Calculated properties

crystal & symmetry & method & result \\
\hline
MnAmS$_3$ & Pnma & r2SCAN & N(E$_F$) with SOC 0.68 per eV per atom \\
CuAu3Ga2 & Pmmn & r2SCAN & N(E$_F$) with SOC 0.33 per eV per atom \\
Ta$_5$Ir$_4$Au & P4/mmm & r2SCAN & N(E$_F$) with SOC 0.74 per eV per atom \\
Ta6C5 & C2/m & r2SCAN & N(E$_F$) with SOC 0.30 per eV per atom; cohesive energy E$_c$ including the spin-orbit interaction 8.27 eV/atom \\
Ac$_3$SnN & Pm-3m & r2SCAN+rVV10 & N(E$_F$) with SOC 0.58 per eV per atom \\
Ca2PtGa10 & I4/mmm & r2SCAN & N(E$_F$) with SOC 0.26 per eV per atom \\
TaNiAu & Imm2 & r2SCAN & N(E$_F$) with SOC 0.54 per eV per atom \\
La$_3$P$_2$Te & P-3m1 & r2SCAN+rVV10 & N(E$_F$) with SOC 0.26 per eV per atom \\